Crystal  Symmetry  System  Theory  Ionization energy [eV]  lab value
theta-Al2O3  C2/m  (100) surface, 5.7 Å film  HSE06@PBE  8.36  -
Ba3NBi  P63/mmc  (10-10) surface, 6.7 Å film  GGA-PBE  3.09  -
LaLuN2  P4/mmm  (110) surface, 5.0 Å film  DFT-LDA  2.55  -
AsGaP2Se6  R3, #146  2D sheet, number of layers: 1  rVV10  5.34  -
β-Ge3N4(0001) surface  -  4.6 Å thick  PW91  5.98  -
CuPt-ordered Ga0.5Al0.5As(11-20) surface  -  4.1 Å thick  DFT-LDA  5.64  -
Sc2GaN3  P-3m1  (10-10) surface, 10.9 Å film  PW91  4.08  -
AsGa3PSb(11-20) surface  P3m1, #156  6.1 Å thick  HSE  5.38  -
zinc-blende AlN(110) surface  -  6.2 Å thick  MS2  5.78  AlN (P63mc): ionisation energy 9.5 eV (air-exposed epitaxial film, unchanged after sputter and anneal, synchrotron ARUPS)
cuprite-type Ag2O(111) surface  -  5.6 Å thick  GGA-PBE  5.42  -
HInO2(100) surface  Pmn21, #31  16.7 Å thick  PBE+D4  6.41  -
Ag2O3(010) surface  Fdd2, #43  12.9 Å thick  PBE+D4  6.64  -
CdSnTe3(11-20) surface  R3m, #160  4.4 Å thick  GGA-PBE  5.04  -
rock-salt BaTe(110) surface  Fm-3m, #225  19.7 Å thick  AM05  3.88  BaTe (cubic, Fm-3m): ionisation energy 4.8 eV (298 K, photoelectric threshold)
Mg2ZnO3  Immm  (001) surface, 9.1 Å film  HSE  5.45  -
AsGaInN(11-20) surface  P3m1, #156  5.7 Å thick  GGA-PBE  5.12  -